Computed values

1. silicon, interstitial Y, charge +1, spin 1, about C3v symmetry, nucleus: Si with 4 Si at 2.31 to 2.55 Å and 1 Y at 2.57 Å, 2.57 Å from the atom with the most spin, mean of 3 alike: DD-PBE0 on HSE06 geometries (remark: the ground state is unsure) net unpaired spin inside the atomic Voronoi polyhedron 0.047 electrons
2. alpha-quartz silica [P3221, No. 154], Cu replacing Si, charge 0, spin 3/2, about C2 symmetry, nucleus: Si with 4 O at 1.61 to 1.63 Å, 3.11 Å from the atom with the most spin, mean of 2 alike, the lower in isotropic coupling's size of 2 such: PBEsol on HSE06 geometries net unpaired spin inside the atomic Voronoi polyhedron 0.010 electrons
3. monoclinic hafnium oxide, Al replacing Hf neighboring an O vacancy, charge 0, spin 1/2, on the O site with 3 Hf at a mean 2.08 Å, about C1 symmetry, nucleus: Hf with 6 O at 2.03 to 2.22 Å, with the most spin: DD-PBE0 on HSE06 geometries net unpaired spin inside the atomic Voronoi polyhedron 0.320 electrons
4. 4H-silicon carbide [P63mc, No. 186], F replacing C neighboring N replacing C, 4H polytype, charge -1, spin 1/2, on the hexagonal site of C and the quasi-cubic site of C, about C1 symmetry, nucleus: F with 2 Si at 1.63 to 2.01 Å, part of the defect, 2.01 Å from the atom with the most spin: HSE06 net unpaired spin inside the atomic Voronoi polyhedron 0.034 electrons, site-projected net spin of p character (PAW sphere) 0.014 electrons
5. zincblende GeSi [F-43m, No. 216], Ge self-interstitial, an ordered alloy, charge +1, spin 1/2, about Cs symmetry, nucleus: Si with 2 Si at 2.44 Å and 4 Ge at 2.47 to 2.62 Å, part of the defect and with the most spin: DD-PBE0 on HSE06 geometries (remark: this charge is never the stable one) net unpaired spin inside the atomic Voronoi polyhedron 0.275 electrons
6. Si2N2O [Cmc21], Cu on Si's site, charge -1, spin 1, about C1 symmetry, nucleus: Cu with 1 O at 1.82 Å and 3 N at 1.87 to 1.91 Å, part of the defect and with the most spin: DD-PBE0 on HSE06 geometries net unpaired spin inside the atomic Voronoi polyhedron 1.032 electrons